Calculated properties

A C atom (in C3H9Si; bonded to 3 H and Si, and to Ta of the surface; one of 2 alike) of reacted SiHMe3 (split into C3H9Si (on Ta) and H (on Ta)) on clean (110) surface of tantalum (coverage 0.81 × 10¹⁴ cm⁻²) was studied in r²SCAN+rVV10 (remark: other products may be lower), where its min. C-H bond distance equals 1.09 Å, its maximum bond distance r_max(C–H) equals 1.12 Å, its d_C-Si equals 1.93 Å, its interatomic distance of the C-Ta bond (adsorbate to substrate) equals 2.66 Å and its height h above the top non-H atom of the adsorbate-free slab equals 2.8 Å.

Within r²SCAN+rVV10, a C atom (bonded to 3 H and N; one of 4 alike) of intact adsorbed Hf(NEtMe)4 on clean (110) surface of molybdenum (coverage 0.65 × 10¹⁴ cm⁻²) is found to have a min. C-H bond distance of 1.09 Å, a maximum bond distance r_max(C–H) of 1.10 Å, a d_C-N of 1.47 Å and a height h above the top non-H atom of the adsorbate-free slab of 2.9 Å.

A C atom (in C4H11O3Si; bonded to 2 H, O and C; one of 2 alike) of the adsorbed product of the step O-Si(OEt)3* + H2O → O-Si(OH)(OEt)2* + EtOH (earlier: Si(OEt)4 binds at O-H and loses OEt as EtOH) on amorphous InGaZnO₄ bearing 6.9 OH groups per square nanometer (coverage 0.86 × 10¹⁴ cm⁻²) was studied in r²SCAN+rVV10 (remark: one small patch, and a learned potential made the glass; the surface is metastable, as it has a lower form; the product may have lower forms), where its min. C-H bond distance equals 1.09 Å, its maximum bond distance r_max(C–H) equals 1.10 Å, its d_C-O equals 1.43 Å, its bonded C–C distance equals 1.52 Å and its height h above the top non-H atom of the adsorbate-free slab equals 1.5 Å.

A C atom (in a molecule with no bond to the surface; bonded to 3 H and C; one of 12 alike) of intact adsorbed Hf(OtBu)4 on hydroxylated α-Al₂O₃(0001) termination with 15.3 μ-OH/nm² (coverage 0.73 × 10¹⁴ cm⁻²) was studied in r²SCAN+rVV10, where its min. C-H bond distance equals 1.09 Å, its maximum bond distance r_max(C–H) equals 1.10 Å, its bonded C–C distance equals 1.53 Å and its height h above the top non-H atom of the adsorbate-free slab equals 3.2 Å.